Calculated properties

When the H-transfer step from adsorbed CH2C(O)CHC(O)CHO to the Cu(111) surface, CH2C(O)CHC(O)CHO* → CH2C(O)CHC(O)CO* + H* is calculated with rev-vdW-DF2 (remark: this method missed its lab check), the energy barrier for the surface reaction from the adsorbed initial state is 0.93 eV. When gaseous HfCpCl2⁺ (singlet, cation of: dichloro(cyclopentadienyl)hafnium) is calculated with ωB97X-D3(BJ), the zero-point energy is 2.384 eV. We ran r2SCAN + T-matrix and Boltzmann transport on a C_Al center in aluminum nitride (neutral, 1 unpaired electron, C relaxed off the site, 1e20 defects/cm³) (remark: this method missed its lab check; leaves out scattering by the defect's spin or reorientation) and found that its lattice thermal conductivity perpendicular to the c axis at 300 K is 200 W/m·K and its c-axis lattice thermal conductivity κ_L at 300 K is 189 W/m·K. When an O atom (bonded to 2 In and 2 Ga; 3.12 Å from the defect) at an O vacancy holding one H (charge +1; as H on metal; the missing O was bonded to 3 In and 1 Zn; nearest metals Zn at 1.8 Å, In at 2.2 Å, In at 2.3 Å, In at 2.5 Å and Zn at 3.0 Å) in amorphous InGaZnO4 is calculated with r2SCAN (remark: such values missed their lab check; a learned potential made the glass), the C_Q (e²qQ/h) of ¹⁷O is 3.06 MHz and the electric-field-gradient (EFG) asymmetry η is 0.31. When the second transition state in the aqueous cleavage of the Si-F bond of SiH(SiH3)2-F (a cluster model of silicon after a halogen's etch) by OH⁻ (3 further explicit waters, etchant at 1 mol/L, associative path; at this point: Si-F breaks) is calculated with B3LYP-D4/C-PCM, the Si–F distance to the leaving group is 2.117 Å and the magnitude of the imaginary frequency ν‡ is 88 1/cm. When the reaction N-H* + hexyne → N-(hexyne·H)* (hexyne = 3-hexyne) on β-Si3N4(0001) with 6.0 OH and 6.0 NH per nm² (1.50 nm² cell, gas at 10 Pa) is calculated with transition-state theory on HSE06-D3(BJ)//r2SCAN+rVV10 (remark: r2SCAN+rVV10 missed its lab check on sticking probabilities; a higher saddle may lie on the way; an unconfirmed saddle; the slab has a lower form; with estimated vibrations), the decadic logarithm of the rate coefficient in s⁻¹ for reaction out of the adsorbed state at 250 °C is -22.9. When cyclo[CH(CH(CH3)2)CH2CH2CH(CH3)CH2CH2] adsorbed on Ru(0001) is calculated with rev-vdW-DF2, the longest carbon-carbon bond length in the adsorbate is 1.54 Å and the length of the C–H bond in the adsorbed state is 1.14 Å. When CrB-type YSi in Cmcm is calculated with r2SCAN + SOC + Boltzmann transport (remark: the same calculation in r2SCAN missed its lab check), the ρ_a(673 K), phonon-limited is 176 uOhm cm, the electron-phonon resistivity at 673 K along [010] is 91.3 uOhm cm, the phonon-limited electrical resistivity along c at 673 K is 28.5 uOhm cm and the direction-averaged phonon-limited resistivity at 673 K is 58.0 uOhm cm. When a surface O atom (bonded to 3 Hf, and to Mo of the adsorbate; 0.3 Å below the adsorbate-free surface's top heavy atom) beside intact adsorbed MoF6 on bare m-HfO2(-111) surface (coverage 0.76 per nm²) is calculated with r2SCAN ΔSCF on r2SCAN+rVV10 geometries (remark: its lab check passed, but had no case like this; at best metastable, as a reacted form is lower), the O 1s XPS shift due to initial-state effects, measured from the substrate's own peak is 1.84 eV. When B substituting for Si at the coincidence interface of Si-terminated CoSi2(111) with N-terminated WC-type TaN(0001) (substituting for Si 1.0 Å from the interface plane, one solute atom per 0.86 nm², matched at 7:12 surface cells, rotated by 10.9°, TaN strained by -2.2% and -2.2%) is calculated with r2SCAN (remark: not checked against measurements; an idealized interface, with no sites tried inside the TaN; a lower structure may exist; the clean interface may be only metastable), the segregation energy relative to a substitutional site in bulk CoSi2 (negative = favorable segregation) is -0.95 eV. We ran PBE0-D3(BJ)//ωB97X-D3(BJ) on the gas-phase dissociative electron attachment e⁻ + WO2(NMe2)2 → WO2(NMe2)⁻ + NMe2 (remark: not checked against measurements) and found that its thermochemical reaction threshold ΔE(0 K) is 2.15 eV. When interstitial C in diamond cubic Si in Fd-3m (charge 0, C2v symmetry, local vibrational mode: the 2nd highest of 2, mainly a stretch of Si-C) is calculated with r2SCAN, the fraction of the mode's kinetic energy localized on the defect's C atom is 0.74, the fractional contribution to the mode kinetic energy from a Si neighbour 1.73 Å away from the C of the defect is 0.23, the fractional contribution to the mode kinetic energy from a Si neighbour 1.81 Å away from the C of the defect is 0.02 and the displacement angle θ relative to ⟨100⟩ (defect C) is 20 degrees. When B on Si's site next to a vacancy of C in 4H-SiC in P63mc (in its lowest form at each charge) is calculated with HSE06 (remark: not checked against measurements), the ΔE_form at ε_vol = -1.5% (hydrostatic), q = +1, E_F at VBM is -152 meV, the ΔE_form at ε_vol = +1.5% (hydrostatic), q = +1, E_F at VBM is 137 meV, the strain-induced shift in formation energy under -2% in-plane biaxial strain on (001), q = +1, E_F = E_VBM is -639 meV, the strain-induced shift in formation energy under +2% in-plane biaxial strain on (001), q = +1, E_F = E_VBM is 640 meV, the change in defect formation energy at -1% strain under uniaxial stress along [100] for charge state +1, most favorable orientation, Fermi level at the VBM is -67 meV and the change in defect formation energy at +1% strain under uniaxial stress along [100] for charge state +1, most favorable orientation, Fermi level at the VBM is 152 meV. When Ni3P-type Ta3Ge (r2SCAN structure) is calculated with r2SCAN + Boltzmann transport with a constant mean free path (remark: this method missed its lab check), the 1/(e·abs(mean R_H)) at 295 K is 0.715 ×10²² cm⁻³ and the Hall-effect mobility at 295 K per nm of carrier mean free path is 2.61 cm2/V·s. We ran RPBE on r2SCAN+rVV10 geometries on an orthorhombic (Pca2_1) Hf0.5Zr0.5O2(001) ferroelectric capacitor with W(110) electrodes at zero bias (8 cation planes thick, ordered alloy, bcc W strained to fit the film, abrupt single-domain model, polarization counted from cubic fluorite, with 1/6 O added for each outermost cation at its top interface, polarized toward the top interface) (remark: not checked against measurements) and found that its change in the top electron barrier on going from the stoichiometric to the off-stoichiometric interface is -0.02 eV. We ran RPBE//r2SCAN+rVV10 on the reaction BCl3 → BCl2* + Cl* (dissociative adsorption) on unpassivated Mo(110) surface (1.12 nm² cell) (remark: r2SCAN+rVV10 missed its lab check on barriers) and found that its activation barrier from the adsorbed state is 0.11 eV, its TS energy vs. separated reactants is -0.85 eV and its activation energy of the reverse reaction is 0.93 eV.